crystal, symmetry, theory, result
La2FeNiGe4, Amm2, r2SCAN, mean Bader basin volume (La) 22.0 Å³; mean Bader basin volume (Fe) 14.3 Å³; mean Bader basin volume (Ni) 14.5 Å³; mean Bader basin volume (Ge) 21.4 Å³
Ba4 La1 Sr15, P4/mmm, r2SCAN, mean Bader basin volume (Ba) 53.2 Å³; mean Bader basin volume (Sr) 54.9 Å³; mean Bader basin volume (La) 110.1 Å³
Ba2 Ge1 Ir1 Pt1, P4/nmm, r2SCAN, mean Bader basin volume (Ba) 29.0 Å³; mean Bader basin volume (Ir) 22.2 Å³; mean Bader basin volume (Pt) 39.0 Å³; mean Bader basin volume (Ge) 24.4 Å³
Pd1 S5 Ta2, Cmcm, r2SCAN+rVV10, mean Bader basin volume (Pd) 17.8 Å³; mean Bader basin volume (Ta) 11.8 Å³; mean Bader basin volume (S) 24.6 Å³
F4 Ga1 Li1, Cmmm, r2SCAN, mean Bader basin volume (Li) 2.9 Å³; mean Bader basin volume (Ga) 6.6 Å³; mean Bader basin volume (F) 13.2 Å³
Cr5 Fr1 Te8, C2/m, r2SCAN+rVV10, mean Bader basin volume (Fr) 40.1 Å³; mean Bader basin volume (Cr) 12.3 Å³; mean Bader basin volume (Te) 35.8 Å³
Na1 O5 Si1 U1, C2/c, r2SCAN+U, mean Bader basin volume (Na) 9.4 Å³; mean Bader basin volume (U) 15.4 Å³; mean Bader basin volume (Si) 2.9 Å³; mean Bader basin volume (O) 17.0 Å³
Br3 F1 Pd1 Tl2, Amm2, r2SCAN+rVV10, mean Bader basin volume (Tl) 29.5 Å³; mean Bader basin volume (Pd) 21.1 Å³; mean Bader basin volume (Br) 33.5 Å³; mean Bader basin volume (F) 13.8 Å³